Computed values

cerium fluorocarbonate (P-62c) by r²SCAN+U -> 5d orbital population per Ce atom (occupied states) 1.0, band center ε_5d − E<sub>VBM</sub> of occupied Ce states -6.05 eV, 4f orbital population per Ce atom (occupied states) 1.2, band center ε_4f − E<sub>VBM</sub> of occupied Ce states -0.23 eV, 2p orbital population per C atom (occupied states) 1.3, band center ε_2p − E<sub>VBM</sub> of occupied C states -7.95 eV
Ti2VPtC (P4/mmm) by r²SCAN -> E<sub>f</sub> -0.78 eV per atom